formula  symmetry  case  method  result
Cu<sub>3</sub>Ag<sub>3</sub>Sn<sub>2</sub>  Pm  -  PBEsol  mass density 9.027 g/cc; average nearest-neighbor distance 2.592 angstrom; cell length a 6.789 angstrom; b-axis lattice constant 2.996 angstrom; lattice parameter c 6.802 angstrom; cell angle beta (conventional cell) 91.65 degrees
Ga<sub>2</sub>BP<sub>3</sub>  Imm2  biaxial ε<sub>∥</sub> = -3%, (001) plane  PBEsol+D3(BJ)  effective mass of electrons 0.28 m0
InGa2As3  P63mc  -  SevenNet-l3i5 (machine-learned potential)  VRH shear modulus G 26.20 GPa; Young's modulus E in the Hill approximation 67.27 GPa; C<sub>11</sub> 87.56 GPa; C<sub>12</sub> 34.02 GPa; C<sub>13</sub> 31.92 GPa; C<sub>33</sub> 96.24 GPa
rock-salt hafnium(III) nitride  Fm-3m  -  optB88-vdW  density of states within about 0.2 eV of the Fermi energy 0.307 states/eV per atom; mean magnitude of the group velocity on the Fermi surface 10.77 10⁵ m/s